Calculated properties

| Formula | Symmetry | Case | Functional | Remark | Result |
|---|---|---|---|---|---|
| the reaction cyclo[C(CH2CH3)(SiI3)CHCHCHCH]* → cyclo[C(CH2CH3)(SiI2)CHCHCHCH]* + I* on Si-terminated IrSi(011) (axes b < a < c) | - | - | harmonic transition-state theory on rev-vdW-DF2 | this method missed its lab check on barriers | log10 kf(200 °C) in s⁻¹ 2.6; log10 kf(300 °C) in s⁻¹ 4.6; log10 kf(400 °C) in s⁻¹ 6.0; log10 of the reverse rate coefficient in s⁻¹ per surface site at 300 °C, for unit coverages of the reacting species -15.7; common logarithm of the reaction probability per molecule striking the surface from the gas at 300 °C -0.1 |
| In-Ga-Zn oxide (amorphous, 3:1:1 metal atomic ratio) | - | In atom (neighbours O at 2.02, 2.07, 2.10 and 2.10 Å; nearest metal Ga at 3.13 Å; 2.7 Å from the defect) at an O vacancy (charge +2; the missing O was bonded to 3 In; nearest metals In at 2.6 Å, In at 2.6 Å, In at 2.7 Å, In at 3.1 Å and In at 3.5 Å) | r2SCAN | such values missed their lab check, which had only other elements; a learned potential made the glass | ¹¹⁵In quadrupolar coupling constant C_Q 645 MHz; electric-field-gradient (EFG) asymmetry η 0.32 |
| the reaction Al(CH3)2* + CoCl2* → Al(CH3)2Cl* + CoCl* on Al/Co-terminated CoAl(110) | - | - | harmonic transition-state theory on rev-vdW-DF2 | this method missed its lab check on barriers; the program warned about an electronic state; the saddle has no imaginary mode on a rigid slab; close to its periodic image, so may depend on the cell's size; a lower path, on which other bonds change too, may exist; the barrier may be too low, as DFT didn't follow the whole path | log10 of the reverse rate coefficient in s⁻¹ per surface site at 300 °C, for unit coverages of the reacting species 5.6 |
| cleavage of the RuH(CO)4–H bond in gas-phase RuH2(CO)4 | - | - | ωB97M-V//ωB97X-D3(BJ) | not checked against measurements | bond strength (BDE, 0 K) 3.12 eV |
| Zr2Al4C5 | R-3m | structure optimized with r2SCAN | r2SCAN with spin–orbit coupling + Boltzmann transport with a constant mean free path | the same calculation in r2SCAN missed its lab check; so anisotropic that a polycrystal's value can lie far from the mean | normal Hall coefficient at 295 K (low field along a, negative for n-type conduction) 15.7 ×10⁻¹⁰ m³/C; RH (ordinary, B → 0, B ∥ c, T = 295 K, negative if electron-like) -2.96 ×10⁻¹⁰ m³/C; orientationally averaged weak-field ordinary Hall coefficient at 295 K 9.51 ×10⁻¹⁰ m³/C |
| pristine p(2×2)-reconstructed Si(100) with buckled dimers | - | I atom (bonded to Si, and to Si of the surface) of intact adsorbed SiH2I2, at a coverage of 0.85/nm² | r2SCAN ΔSCF on r2SCAN+rVV10 geometries | not checked against measurements; at best metastable, as a reacted form is lower | I 3d5/2 BE shift (reference: I attached to Si in SiH2I2 vapor) -0.60 eV; initial-state part of BE(I 3d5/2) − BE(3d5/2 of Si-bonded I in SiH2I2 gas) 1.56 eV; final-state contribution to the I 3d5/2 core-level shift relative to I bonded to Si in gas-phase SiH2I2 -2.16 eV |
| gas-phase dissociative ionization e⁻ + i-C3F7I → CF3CFI + CF3⁺ + 2 e⁻ | - | parent molecule: heptafluoro-2-iodopropane | r2SCAN-D4//ωB97X-D3(BJ) | - | minimum energy thermochemically required for the reaction at 0 K 12.49 eV |
| Y-doped polar orthorhombic HfO2 (Pca2₁) with Y on 6.25% of cation sites and charge-compensating vacancies on 1.56% of O sites | - | (111) layer biaxially strained by -1%, one Hf30Y2O63 quasirandom cell, no configurational averaging | PBEsol | not checked against measurements | a-axis length 5.213 Å; unit-cell edge b 5.016 Å; unit-cell parameter c 5.063 Å |